DFT results

With r2SCAN+D3(BJ), we obtain for monoclinic Al8Te2Se3S3 (space group Cm) (-2.25% biaxial strain in the (100) plane) a m_e* of 0.50 m₀.
Calculations on monoclinic Ga3Al2P5 (space group Cm) (-2% uniaxial strain along [100]) with LDA yield a calculated band-gap energy of 1.23 eV.